Relaxed structures from a DFT study of interstitial O near the interface of amorphous HfO2 on amorphous InGa3Zn2O8

They can include metastable forms and reference structures, such as a clean host or a free molecule. Learned potentials proposed many of the starting structures, and made any amorphous part.

A periodic cell (Ga30Hf40In10O161Zn20), relaxed in HSE06:
261
Lattice="11 0 0 0 11 0 0 0 25.96" pbc="T T T"
O 6.3 8.372 0.007
Ga 0.882 4.83 0.152
O 1.319 1.288 0.398
Ga 1.795 9.339 0.556
O 4.504 5.752 0.734
O 4.285 10.993 0.65
O 0.583 7.977 0.774
O 10.263 5.807 0.934
O 3.453 8.465 0.909
Zn 4.739 1.892 0.992
In 9.616 2.438 1.051
O 7.671 9.933 1.354
Zn 7.234 0.818 1.744
O 1.821 5.443 1.669
O 7.178 5.855 1.712
Zn 7.076 7.953 1.789
In 9.75 9.83 1.831
O 0.97 10.339 1.952
O 6.199 2.615 2.149
Zn 5.694 4.58 2.087
Ga 4.466 9.774 2.086
Ga 0.494 6.726 2.241
Ga 1.473 1.247 2.321
O 3.192 2.032 2.278
O 9.056 7.766 2.349
O 0.519 2.888 2.372
In 3.455 6.758 2.432
O 9.298 0.867 2.482
Ga 8.892 5.601 2.53
O 8.879 3.714 2.554
Zn 2.638 3.847 2.687
O 5.188 8.077 2.877
O 5.744 0.03 3.018
O 1.695 7.811 3.13
O 4.224 4.923 3.378
O 3.274 10.189 3.43
O 10.595 5.731 3.529
Zn 7.529 2.864 3.625
Ga 1.465 9.599 3.735
Zn 4.088 0.991 3.771
Ga 0.138 3.996 3.841
O 10.274 9.639 3.99
O 1.154 0.71 4.143
O 8.19 6.038 4.299
In 10.057 0.78 4.514
O 1.878 4.216 4.529
In 9.043 7.946 4.495
Ga 6.741 10.613 4.485
Ga 5.421 7.851 4.716
O 7.084 8.851 4.682
O 3.439 6.878 4.896
O 8.002 0.936 4.958
O 10.233 2.933 5.038
O 6.592 3.559 5.103
Ga 3.418 5.037 5.154
O 3.677 1.92 5.34
Ga 7.215 5.185 5.554
O 1.588 9.262 5.585
O 5.887 6.419 5.721
O 5.854 0.202 5.984
In 1.891 1.219 6.068
Ga 2.745 8.003 6.145
Zn 5.051 2.915 6.191
O 4.558 8.672 6.336
O 9.72 7.888 6.452
O 10.791 0.312 6.575
Zn 0.002 9.307 6.706
Ga 7.421 1.08 6.773
Ga 10.436 3.394 6.8
O 4.036 4.526 6.834
Ga 4.726 10.351 7.124
O 1.033 2.63 7.33
O 10.536 5.136 7.292
O 7.941 5.177 7.273
Zn 5.655 7.216 7.419
O 3.009 10.96 7.403
O 6.308 2.309 7.577
O 9.078 2.324 7.576
Ga 9.117 6.602 7.62
O 2.035 7.421 7.729
O 8.291 10.754 7.797
Ga 9.893 0.65 8.203
O 7.397 7.638 8.23
Zn 0.914 5.888 8.292
O 5.769 10.38 8.613
In 7.68 3.6 8.68
O 0.405 9.791 8.674
Ga 4.194 4.666 8.774
O 4.538 6.651 8.893
Ga 7.439 9.402 8.86
Ga 2.192 10.318 8.929
Zn 1.77 2.654 9.032
Zn 5.465 1.532 9.189
O 3.764 2.871 9.154
O 10.191 6.887 9.212
Ga 2.845 7.38 9.46
O 6.004 4.633 9.552
O 2.367 5.455 9.602
O 3.453 9.164 9.607
O 1.95 0.774 9.977
O 9.896 0.988 10.033
Ga 10.717 8.683 10.022
O 7.171 2.053 10.096
O 8.942 9.312 10.129
In 6.316 6.633 10.197
O 8.858 4.156 10.443
O 6.423 8.823 10.484
O 1.331 7.823 10.605
Ga 9.548 5.862 10.681
Ga 4.867 9.879 10.686
O 4.822 0.699 10.774
O 1.116 3.145 10.765
Ga 8.303 0.937 11.016
Zn 0.478 0.453 11.138
In 3.314 1.994 11.209
O 8.139 6.85 11.171
Ga 1.839 4.802 11.412
Zn 7.247 3.477 11.57
O 3.53 4.016 11.693
O 10.973 5.326 11.686
Ga 7.949 8.804 11.681
O 0.092 9.606 11.848
O 5.088 6.671 11.875
In 10.285 3.145 12.039
O 7.69 10.686 12.207
O 4.539 9.377 12.402
O 8.371 2.101 12.5
Ga 4.719 5.056 12.531
Ga 1.139 8.041 12.494
O 0 1.297 12.825
O 2.11 6.325 12.817
O 2.825 0.957 12.931
O 6.211 4.103 12.974
Zn 5.701 8.053 13.203
O 1.278 3.726 13.338
O 10.595 7.417 13.4
O 7.607 8.241 13.368
Zn 10.395 10.418 13.469
Zn 3.466 10.23 13.634
O 9.706 4.211 13.798
Hf 0.252 5.532 13.862
Hf 7.421 0.801 14.092
Hf 1.579 1.95 14.11
O 2.114 8.624 14.052
O 4.295 5.248 14.373
Zn 8.923 7.469 14.541
O 5.74 2.021 14.721
Hf 3.181 6.934 14.71
O 8.934 10.687 14.728
Hf 5.726 4.014 15.047
O 4.922 7.945 14.978
O 0.537 10.796 15.059
O 8.485 2.139 15.327
O 6.135 10.618 15.28
O 1.657 5.692 15.354
O 3.045 2.456 15.504
O 3.305 10.591 15.529
O 7.316 5.062 15.572
O 10.071 5.96 15.599
O 0.425 2.189 15.767
Hf 9.122 4.103 15.789
Hf 9.951 0.856 16.104
Hf 4.615 0.985 16.127
O 7.956 7.902 16.168
Hf 1.577 9.461 16.152
Hf 6.165 8.865 16.446
O 2.699 7.68 16.598
O 10.993 8.119 16.709
O 5.416 3.944 17.032
O 10.952 4.126 17.038
Hf 0.675 6.21 17.067
Hf 1.833 2.999 17.157
O 10.102 10.392 17.5
O 5.956 1.199 17.628
O 5.475 7.189 17.553
O 8.433 4.286 17.694
Hf 6.84 5.632 17.804
Hf 9.134 8.499 17.757
O 9.522 1.84 17.875
O 3.504 1.881 17.89
O 4.941 9.712 17.931
O 7.487 9.693 17.926
O 2.168 10.087 17.888
O 2.169 4.851 17.998
Hf 3.669 8.096 18.439
O 1.049 1.782 18.553
O 8.23 6.852 18.687
Hf 5.29 2.837 18.804
Hf 10.041 3.66 18.876
O 10.741 5.786 18.889
O 1.651 7.539 19.002
Hf 10.067 0.426 19.247
Hf 6.417 10.935 19.247
Hf 2.682 0.498 19.309
O 6.069 4.775 19.414
O 10.125 8.452 19.564
O 3.827 6.467 19.676
O 6.92 2.098 19.812
Hf 1.774 5.65 19.911
O 4.637 0.928 19.988
O 3.266 9.427 20.097
O 8.374 10.811 20.142
O 8.836 4.524 20.235
O 0.777 10.796 20.153
O 0.72 3.923 20.272
O 9.851 2.097 20.445
O 4.203 3.444 20.425
Hf 9.458 6.494 20.435
Hf 0.948 8.79 20.541
O 6.166 9.753 20.968
O 2.377 1.632 21.078
Hf 4.734 5.324 21.169
Hf 7.612 3.268 21.295
O 0.402 6.795 21.268
O 8.088 7.697 21.337
Hf 0.565 2.305 21.462
O 2.646 5.59 21.739
Hf 8.166 9.639 21.845
Hf 4.386 9.046 21.857
Hf 4.209 1.999 21.981
O 6.626 4.904 21.977
O 5.312 7.178 22.014
O 10.301 9.514 21.968
O 2.284 8.433 22.152
O 9.123 5.667 22.44
O 6.215 2.141 22.503
O 4.204 10.953 22.507
O 4.239 3.973 22.881
Hf 7.247 6.672 22.929
O 8.646 2.839 22.981
O 0.497 0.915 23.095
O 0.413 3.485 23.073
Hf 1.624 6.767 23.068
O 7.276 8.688 23.522
O 8.71 10.766 23.547
Hf 10.719 10.185 23.813
Hf 9.623 4.401 23.91
O 0.278 8.186 23.95
O 3.144 1.704 23.953
O 4.319 8.928 24.004
Hf 7.065 2.182 24.409
O 3.115 6.376 24.39
Hf 1.231 2.202 24.534
O 0.308 5.769 24.503
O 5.807 5.957 24.473
Hf 3.898 10.857 24.536
O 6.05 0.292 24.649
O 8.516 6.434 24.7
Hf 4.136 4.494 24.751
O 1.926 10.171 24.901
O 8.076 3.839 25.185
Hf 7.495 9.964 25.167
Hf 4.644 7.461 25.348
O 5.396 3.002 25.397
O 2.327 3.839 25.384
Hf 10.179 7.345 25.394
O 10.727 3.433 25.555
O 9.575 9.354 25.554
O 0.019 0.885 25.838
Zn 7.202 5.438 25.811
O 8.112 1.22 25.912

A periodic cell (Ga30Hf40In10O161Zn20), relaxed in HSE06:
261
Lattice="11 0 0 0 11 0 0 0 25.96" pbc="T T T"
O 6.222 8.462 0.017
Ga 0.858 4.863 0.13
O 7.939 1.841 0.379
O 0.645 1.411 0.49
Ga 1.776 9.41 0.573
O 4.338 0.02 0.69
O 4.483 5.784 0.744
O 10.275 5.891 0.929
O 0.364 8.219 0.898
O 3.401 8.49 0.903
Zn 4.803 1.926 1.002
O 7.804 10.001 1.21
In 9.865 2.553 1.274
O 1.803 5.546 1.625
O 7.17 5.867 1.688
Zn 7.058 7.99 1.741
In 9.824 9.789 1.837
Zn 7.316 0.748 1.909
O 1.079 10.411 1.995
Zn 5.65 4.636 2.059
Ga 4.49 9.79 2.098
Ga 1.445 1.314 2.21
O 3.169 2.066 2.221
Ga 0.5 6.8 2.245
O 6.097 2.71 2.257
In 3.449 6.796 2.438
O 8.942 7.79 2.393
O 9.376 0.87 2.503
O 0.621 3.075 2.498
O 8.914 3.814 2.64
Ga 8.864 5.698 2.571
Zn 2.61 3.885 2.74
O 5.211 8.103 2.861
O 5.824 0.042 3.037
O 1.725 7.874 3.12
O 4.199 4.976 3.393
O 3.372 10.207 3.502
Zn 7.478 3 3.602
O 10.586 5.864 3.56
Zn 4.096 1.064 3.718
Ga 1.542 9.671 3.748
Ga 0.149 4.149 3.965
O 10.282 9.64 3.986
O 1.173 0.766 4.125
O 8.173 6.072 4.348
In 10.086 0.796 4.535
In 9.026 7.983 4.532
O 1.887 4.363 4.608
Ga 6.738 10.631 4.566
Ga 5.402 7.867 4.723
O 7.057 8.866 4.751
O 3.477 6.964 4.9
O 8.04 0.914 5.006
O 10.258 2.985 5.072
O 6.632 3.568 5.176
Ga 3.466 5.117 5.189
O 3.684 1.992 5.297
Ga 7.212 5.213 5.607
O 1.606 9.311 5.596
O 5.862 6.428 5.741
O 5.847 0.272 6.026
In 1.912 1.273 6.045
Zn 5.057 2.929 6.208
Ga 2.764 8.061 6.169
O 4.572 8.713 6.381
O 9.73 7.916 6.479
O 10.802 0.334 6.589
Zn 0.012 9.334 6.704
Ga 7.449 1.135 6.799
Ga 10.442 3.407 6.839
O 4.056 4.555 6.859
Ga 4.732 10.394 7.155
O 1.047 2.647 7.344
O 7.946 5.21 7.319
O 10.541 5.157 7.311
O 3.016 0.015 7.406
Zn 5.661 7.259 7.433
O 6.313 2.342 7.61
O 9.081 2.337 7.604
Ga 9.126 6.632 7.647
O 2.046 7.438 7.733
O 8.291 10.78 7.823
Ga 9.906 0.652 8.219
O 7.406 7.665 8.237
Zn 0.934 5.898 8.291
In 7.683 3.622 8.708
O 0.408 9.807 8.682
O 5.77 10.405 8.652
Ga 4.203 4.683 8.79
O 4.548 6.673 8.907
Ga 7.447 9.424 8.873
Ga 2.194 10.345 8.918
Zn 1.785 2.663 9.042
Zn 5.472 1.561 9.216
O 3.773 2.885 9.169
O 10.204 6.902 9.234
Ga 2.858 7.399 9.466
O 6.004 4.645 9.584
O 2.381 5.466 9.61
O 3.456 9.19 9.59
O 1.954 0.784 9.988
O 9.909 0.997 10.048
Ga 10.727 8.688 10.029
O 7.182 2.068 10.117
O 8.951 9.323 10.137
In 6.319 6.644 10.207
O 8.871 4.162 10.463
O 6.427 8.828 10.492
O 1.348 7.827 10.614
Ga 9.559 5.868 10.697
Ga 4.874 9.899 10.672
O 4.836 0.719 10.803
O 1.126 3.153 10.776
Ga 8.312 0.942 11.023
Zn 0.487 0.441 11.145
In 3.314 1.999 11.222
O 8.146 6.856 11.176
Ga 1.849 4.809 11.417
Zn 7.262 3.479 11.595
O 3.535 4.014 11.715
O 10.979 5.325 11.704
Ga 7.954 8.809 11.681
O 5.086 6.663 11.884
O 0.094 9.591 11.855
In 10.293 3.143 12.045
O 7.689 10.687 12.205
O 4.524 9.37 12.38
O 8.377 2.095 12.515
Ga 4.736 5.047 12.544
Ga 1.14 8.023 12.5
O 10.991 1.284 12.825
O 2.112 6.308 12.828
O 2.812 0.934 12.924
O 6.235 4.114 13
Zn 5.695 8.06 13.184
O 1.274 3.709 13.351
O 10.598 7.398 13.415
O 7.6 8.245 13.365
Zn 10.388 10.403 13.465
Zn 3.449 10.207 13.62
O 9.705 4.194 13.817
Hf 0.254 5.51 13.882
Hf 7.418 0.788 14.087
Hf 1.569 1.927 14.104
O 2.113 8.601 14.055
O 4.301 5.223 14.388
Zn 8.927 7.457 14.517
O 5.735 2.009 14.715
Hf 3.184 6.908 14.709
O 8.928 10.664 14.72
O 4.926 7.918 14.962
Hf 5.736 3.996 15.063
O 0.539 10.773 15.052
O 8.479 2.115 15.334
O 6.125 10.595 15.259
O 1.667 5.666 15.371
O 3.042 2.424 15.492
O 3.295 10.56 15.52
O 7.329 5.027 15.623
O 10.084 5.924 15.625
O 0.412 2.171 15.758
Hf 9.143 4.064 15.819
Hf 9.949 0.826 16.093
Hf 4.603 0.955 16.102
O 7.964 7.871 16.137
Hf 1.574 9.434 16.15
Hf 6.17 8.829 16.414
O 2.721 7.663 16.595
O 0.006 8.082 16.703
Hf 1.836 2.963 17.144
O 5.404 3.936 17.051
O 10.967 4.091 17.056
Hf 0.689 6.178 17.086
O 10.111 10.354 17.477
O 5.944 1.185 17.595
O 5.502 7.154 17.554
O 8.457 4.239 17.735
Hf 9.136 8.463 17.723
Hf 6.858 5.576 17.818
O 3.496 1.841 17.873
O 9.538 1.811 17.863
O 4.939 9.684 17.895
O 7.485 9.66 17.879
O 2.148 10.065 17.891
O 2.183 4.794 18.007
Hf 3.698 8.045 18.431
O 1.056 1.75 18.547
O 8.256 6.808 18.663
Hf 5.265 2.8 18.802
Hf 10.082 3.616 18.905
O 10.772 5.722 18.917
O 1.671 7.469 18.973
Hf 10.085 0.394 19.225
Hf 6.401 10.909 19.179
Hf 2.674 0.468 19.303
O 6.135 4.684 19.456
O 10.139 8.387 19.519
O 3.849 6.399 19.648
O 6.907 2.049 19.782
Hf 1.789 5.583 19.917
O 4.62 0.913 19.97
O 3.275 9.388 20.077
O 8.366 10.764 20.062
O 0.779 10.754 20.163
O 0.746 3.861 20.338
O 8.897 4.502 20.291
O 9.899 2.04 20.422
O 4.177 3.426 20.428
Hf 9.474 6.481 20.444
Hf 0.969 8.738 20.489
O 6.125 9.717 20.872
O 2.361 1.559 21.124
Hf 7.548 3.293 21.221
Hf 4.725 5.314 21.188
O 0.422 6.76 21.26
O 8.017 7.617 21.285
Hf 0.561 2.237 21.53
O 2.664 5.584 21.742
Hf 8.077 9.562 21.709
Hf 4.371 9.046 21.869
O 10.295 9.361 21.875
Hf 4.182 2.001 21.995
O 6.615 4.921 21.991
O 5.248 7.171 22.012
O 2.287 8.429 22.12
O 6.194 2.181 22.484
O 9.139 5.748 22.521
O 4.264 10.967 22.534
O 8.693 2.798 22.817
O 4.219 3.964 22.899
Hf 7.211 6.674 22.961
O 0.503 3.407 23.139
Hf 1.637 6.767 23.063
O 0.413 0.898 23.237
O 8.665 10.653 23.329
O 7.072 8.722 23.39
Hf 10.636 10.102 23.66
Hf 9.689 4.302 23.779
O 3.158 1.707 24.008
O 0.42 8.217 24.007
O 4.216 8.939 24.024
Hf 7.076 2.241 24.328
O 3.078 6.358 24.417
O 0.281 5.782 24.468
O 5.763 5.987 24.48
Hf 3.957 10.882 24.576
O 6.093 0.349 24.692
Hf 1.265 2.115 24.701
O 7.978 4.041 24.838
Hf 4.119 4.488 24.773
O 8.391 6.791 24.768
Hf 7.509 9.928 25.04
O 1.943 10.409 25.024
O 8.534 1.036 25.279
O 5.396 3.037 25.404
O 2.303 3.807 25.45
Hf 10.181 7.363 25.362
Hf 4.604 7.474 25.357
O 9.583 9.394 25.371
O 10.63 3.503 25.539
Zn 7.241 5.517 25.786

A periodic cell (Ga30Hf40In10O161Zn20, charge -1, net moment 1 μB), relaxed in HSE06:
261
Lattice="11 0 0 0 11 0 0 0 25.96" pbc="T T T"
O 6.266 8.354 0.017
Ga 0.875 4.84 0.126
O 2.26 1.227 0.301
Ga 1.789 9.348 0.604
O 4.495 5.757 0.729
O 4.636 10.94 0.656
O 0.453 8.106 0.833
In 9.616 2.252 0.905
O 10.282 5.849 0.899
O 3.433 8.467 0.902
Zn 4.778 1.903 1.01
O 7.638 9.882 1.408
O 1.819 5.489 1.637
O 7.202 5.805 1.694
Zn 7.183 0.772 1.808
Zn 7.085 7.906 1.769
In 9.739 9.788 1.792
O 0.965 10.435 1.902
Zn 5.673 4.584 2.075
Ga 4.545 9.768 2.088
Ga 1.665 1.214 2.189
O 6.252 2.656 2.155
O 0.644 2.796 2.24
Ga 0.492 6.755 2.228
O 3.349 2.086 2.389
In 3.457 6.771 2.417
O 9.047 7.724 2.36
O 9.282 0.826 2.454
O 9.055 3.668 2.508
Ga 8.933 5.574 2.48
Zn 2.642 3.868 2.649
O 5.196 8.069 2.885
O 5.789 0.02 3.118
O 1.705 7.856 3.096
O 3.275 10.231 3.343
O 4.222 4.946 3.376
O 10.63 5.696 3.486
Zn 7.614 2.933 3.553
Ga 0.106 3.91 3.688
Ga 1.468 9.646 3.719
Zn 4.164 0.981 3.829
O 10.318 9.607 3.949
O 1.207 0.701 4.114
O 8.231 5.981 4.283
In 10.11 0.756 4.451
O 1.85 4.183 4.479
In 9.071 7.903 4.478
Ga 6.814 10.567 4.544
Ga 5.438 7.823 4.716
O 7.113 8.795 4.714
O 3.426 6.863 4.904
O 8.087 0.859 5
O 10.263 2.897 4.981
O 6.673 3.512 5.093
Ga 3.373 5.014 5.131
O 3.724 1.88 5.405
Ga 7.241 5.161 5.542
O 1.617 9.271 5.572
O 5.903 6.387 5.714
O 5.912 0.177 6.026
In 1.906 1.193 6.048
Ga 2.757 8.003 6.144
Zn 5.095 2.929 6.176
O 4.578 8.662 6.331
O 9.747 7.874 6.438
O 10.815 0.296 6.568
Ga 10.469 3.384 6.737
Zn 0.024 9.301 6.69
Ga 7.473 1.092 6.779
O 4.035 4.519 6.811
Ga 4.748 10.343 7.133
O 1.054 2.622 7.303
O 10.55 5.119 7.272
O 7.951 5.177 7.271
Zn 5.679 7.199 7.408
O 3.025 10.933 7.403
O 6.336 2.313 7.577
O 9.108 2.321 7.552
Ga 9.133 6.595 7.607
O 2.038 7.425 7.729
O 8.306 10.757 7.834
Ga 9.922 0.641 8.195
O 7.413 7.637 8.225
Zn 0.922 5.877 8.276
O 5.765 10.359 8.645
In 7.711 3.595 8.672
O 0.413 9.781 8.673
Ga 4.207 4.663 8.75
O 4.546 6.644 8.879
Ga 7.455 9.395 8.871
Ga 2.201 10.307 8.925
Zn 1.775 2.653 9.011
O 3.771 2.876 9.149
Zn 5.472 1.548 9.184
O 10.2 6.873 9.2
O 6.019 4.63 9.537
Ga 2.85 7.372 9.46
O 2.369 5.455 9.598
O 3.453 9.153 9.624
O 1.953 0.773 9.96
O 9.906 0.984 10.027
Ga 10.729 8.675 10.022
O 7.186 2.05 10.089
O 8.959 9.29 10.142
In 6.318 6.626 10.197
O 8.871 4.15 10.44
O 6.439 8.812 10.493
O 1.329 7.813 10.611
O 1.121 3.142 10.747
Ga 9.555 5.858 10.673
Ga 4.886 9.888 10.668
O 4.823 0.712 10.768
Ga 8.316 0.935 11.017
Zn 0.488 0.451 11.131
In 3.304 1.996 11.206
O 8.142 6.835 11.171
Ga 1.836 4.793 11.408
Zn 7.239 3.473 11.558
O 3.528 4.017 11.696
O 10.979 5.327 11.682
Ga 7.961 8.791 11.692
O 5.077 6.678 11.867
O 0.106 9.61 11.86
In 10.28 3.154 12.04
O 7.713 10.678 12.208
O 4.561 9.402 12.394
O 8.357 2.104 12.499
Ga 4.708 5.067 12.535
Ga 1.135 8.04 12.501
O 10.975 1.298 12.802
O 2.112 6.325 12.829
O 2.791 0.948 12.912
O 6.211 4.121 12.957
Zn 5.695 8.06 13.202
O 1.265 3.717 13.32
O 10.591 7.411 13.397
O 7.605 8.224 13.374
Zn 10.388 10.435 13.469
Zn 3.468 10.235 13.623
O 9.698 4.222 13.798
Hf 0.253 5.53 13.866
Hf 7.41 0.805 14.097
Hf 1.545 1.933 14.111
O 2.108 8.628 14.056
O 4.305 5.258 14.379
Zn 8.907 7.438 14.559
O 5.72 2.035 14.711
Hf 3.172 6.934 14.726
O 8.939 10.705 14.733
Hf 5.757 4.031 15.038
O 4.907 7.954 14.974
O 0.556 10.866 15.058
O 8.449 2.148 15.333
O 6.129 10.628 15.27
O 1.651 5.681 15.367
O 2.996 2.44 15.492
O 3.307 10.59 15.515
O 7.344 5.072 15.557
O 10.072 5.969 15.6
O 0.34 2.283 15.724
Hf 9.147 4.094 15.809
Hf 9.937 0.889 16.113
Hf 4.6 1.001 16.123
Hf 1.567 9.482 16.143
O 7.936 7.906 16.179
Hf 6.145 8.878 16.456
O 2.667 7.688 16.608
O 10.975 8.148 16.701
O 5.41 3.978 17.014
Hf 1.814 3.045 17.141
O 10.952 4.169 17.07
Hf 0.671 6.244 17.081
O 10.088 10.42 17.498
O 5.941 1.229 17.611
O 5.458 7.217 17.559
O 8.437 4.322 17.695
Hf 6.837 5.661 17.801
Hf 9.115 8.527 17.761
O 3.495 1.923 17.87
O 9.5 1.877 17.876
O 4.919 9.748 17.917
O 7.468 9.717 17.919
O 2.17 10.102 17.868
O 2.16 4.894 18.013
O 1.038 1.804 18.487
Hf 3.631 8.146 18.463
O 8.212 6.883 18.695
Hf 5.268 2.874 18.796
Hf 10.046 3.691 18.904
O 10.73 5.831 18.906
O 1.619 7.597 19.038
Hf 6.387 10.968 19.247
Hf 2.67 0.53 19.288
Hf 10.027 0.454 19.255
O 6.074 4.8 19.405
O 10.085 8.49 19.574
O 3.804 6.513 19.684
O 6.903 2.135 19.788
Hf 1.745 5.696 19.929
O 4.622 0.97 19.962
O 3.259 9.485 20.096
O 0.752 10.829 20.125
O 8.332 10.848 20.14
O 8.828 4.557 20.24
O 0.712 3.955 20.287
O 9.871 2.121 20.44
O 4.181 3.507 20.408
Hf 9.424 6.529 20.457
Hf 0.875 8.849 20.59
O 2.366 1.683 21.004
O 6.123 9.782 20.954
Hf 4.698 5.376 21.19
Hf 7.554 3.327 21.273
O 0.355 6.844 21.303
O 8.049 7.721 21.351
Hf 0.566 2.315 21.501
O 2.61 5.659 21.755
Hf 4.345 9.104 21.881
Hf 8.124 9.677 21.86
Hf 4.159 2.048 21.975
O 6.597 4.967 21.963
O 10.214 9.572 21.989
O 5.26 7.225 22.064
O 2.256 8.49 22.149
O 6.171 2.209 22.463
O 9.1 5.686 22.458
O 4.175 10.997 22.505
O 8.61 2.859 22.929
O 4.218 4.044 22.865
O 0.585 0.866 23.018
Hf 7.223 6.703 22.955
O 0.37 3.437 23.121
Hf 1.594 6.84 23.088
O 7.236 8.716 23.535
O 8.585 10.857 23.545
O 3.131 1.779 23.831
Hf 9.632 4.376 23.89
Hf 10.577 10.352 23.911
O 0.313 8.321 24.029
O 4.239 9.013 24.052
Hf 7.052 2.159 24.35
O 3.071 6.387 24.406
O 6.013 0.321 24.489
O 0.283 5.808 24.468
O 5.781 5.959 24.475
Hf 3.929 0.001 24.562
Hf 1.159 2.054 24.65
O 8.481 6.452 24.715
Hf 4.087 4.476 24.754
O 1.954 10.341 25.039
O 8.092 3.793 25.171
Hf 7.396 9.986 25.207
Hf 4.61 7.482 25.313
O 10.69 0.862 25.441
O 5.378 2.991 25.366
O 2.296 3.817 25.401
Hf 10.149 7.374 25.363
O 9.422 9.323 25.538
O 10.732 3.443 25.577
Zn 7.182 5.386 25.783
O 7.921 1.161 25.947
